{"compound": "Nb4AlB(101)", "space_group": "P4/mcc", "system": "7.7 Å thick layer", "method": "r²SCAN", "density of states within about 0.2 eV of the Fermi energy [states/eV per atom]": 0.706}
{"compound": "Mg2ScZn", "space_group": "P4mm", "method": "MACE-MPA-0 (machine-learned potential)", "VRH shear modulus G [GPa]": 25.57, "VRH-averaged elastic modulus E [GPa]": 64.66, "elastic stiffness constant C11 [GPa]": 75.29, "elastic stiffness constant C12 [GPa]": 21.51, "elastic stiffness constant C13 [GPa]": 40.77, "elastic stiffness constant C33 [GPa]": 55.33}
{"compound": "PuSi(001)", "space_group": "Pnma", "system": "8.4 Å thick layer", "method": "r²SCAN", "magnetic moment [μB/atom]": 2.98}
{"compound": "Cs2NaVO4(010)", "space_group": "P2_1/m", "system": "9.2 Å thick layer", "method": "HSE03+SOC", "remark": "doubtful: it includes the strain energy of another functional's geometry", "surface energy [J/m²]": 0.33}
{"compound": "CoNi3(11-20)", "space_group": "R-3m", "system": "4.9 Å thick layer", "method": "HSE06", "magnetic moment [μB/atom]": 1.15}
{"compound": "SrMg8Ir4", "space_group": "I4/mmm", "system": "neutral Ir vacancy, 52-atom cell, from the pure elements", "method": "MACE-MPA-0 (machine-learned potential)", "remark": "doubtful: the cell's symmetry or starting geometry may have kept it from a lower structure", "formation energy E_f [eV]": 1.75}
{"compound": "La3Cu2BiO8", "space_group": "P4mm", "system": "substitutional Li impurity at the Cu site (site 1 of 2), 1 of 4 replaced", "method": "r²SCAN+rVV10", "total spin moment ms of the cell [Bohr magnetons]": 0.000, "maximum local spin moment [Bohr magnetons]": 0.000}
{"compound": "Fr3Bi", "space_group": "Fm-3m", "system": "substitutional Sn impurity at the Bi site, 1 of 8 replaced", "method": "PET-MAD-S 1.6 (machine-learned potential)", "substitution energy [eV]": 1.00}
{"compound": "Fe5Ir4", "space_group": "I4/mmm", "method": "HSE06", "remark": "not the ground state", "magnetic moment [μB/atom]": 1.80}
{"compound": "Zn2SiO4", "space_group": "P-3m1", "system": "substitutional N impurity at the O site (4-fold site), 12.5% N doping", "method": "LDA", "total spin moment ms of the cell [Bohr magnetons]": 1, "maximum local spin moment [Bohr magnetons]": 0.197}
{"compound": "Cs2KCr3Te6", "space_group": "C2/m", "method": "r²SCAN+rVV10", "remark": "doubtful: it includes the strain energy of another functional's geometry", "E_f [eV atom⁻¹]": -0.78}
{"compound": "RbCaCl3", "space_group": "R3c", "system": "neutral Rb-on-Ca antisite, 40-atom cell, from the pure elements", "method": "HSE06", "remark": "doubtful: it includes the strain energy of another functional's geometry", "formation energy E_f [eV]": 5.96}
{"compound": "Li3Hg2In3Se3S5", "space_group": "P1", "method": "vdW-DF2", "volume per atom [Å³ per atom]": 26.9}
{"compound": "wolframite InTaO4", "space_group": "P2/c", "system": "substitutional Ir impurity at the Ta site, 1 of 4 replaced", "method": "MS-B86bl", "remark": "doubtful: it includes the strain energy of another functional's geometry", "substitution energy [eV]": 8.86}
{"compound": "Co2NiPt7Cu6", "space_group": "P1", "method": "r²SCAN", "E_f [eV atom⁻¹]": -0.06}
{"compound": "ordered MoS1.4Se0.2Te0.4", "system": "two-dimensional (2D) nanosheet", "method": "r²SCAN", "calculated widest DOS gap near the Fermi level EF [eV]": 1.528, "calculated energy of the lowest unoccupied state relative to the highest occupied state [eV]": 1.528}
{"compound": "ordered Al0.75Ga0.25SF", "space_group": "P3m1", "method": "rVV10", "CBM effective mass [m_0]": 0.34}
{"compound": "Ag4BiSb3O4S4", "space_group": "I4mm", "method": "r²SCAN+D3(BJ)", "volume per atom [Å³ per atom]": 16.8}
{"compound": "γ-H4NBr", "system": "two-dimensional (2D) nanosheet, 1 monolayer", "method": "HSE06+D3", "ionization potential (IP) [eV]": 7.92}
{"compound": "La6SbTe3S2", "space_group": "C2/m", "method": "PBEsol", "minimum optical phonon frequency ω_min at the Γ point (imaginary modes negative) [cm-1]": 60.22}
{"compound": "YGa3Al2", "space_group": "P-3m1", "system": "neutral Ga monovacancy (14-fold site), 36-site supercell", "method": "HSE06", "density of states within about 0.4 eV of the Fermi energy [states/eV per atom]": 0.298}
{"compound": "CoSn4", "space_group": "P4/nbm", "method": "r²SCAN+SOC", "density of states within about 0.2 eV of the Fermi energy [states/eV per atom]": 0.401}
{"compound": "YInSe2(11-20)", "space_group": "R3m", "system": "8.1 Å thick layer", "method": "HISS", "remark": "doubtful: it includes the strain energy of another functional's geometry", "surface energy [J/m²]": 0.53}
{"compound": "ZrPtGa2(001)", "space_group": "Pnma", "system": "9.8 Å thick layer", "method": "HSE06", "remark": "doubtful: it includes the strain energy of another functional's geometry", "surface energy [J/m²]": 1.99}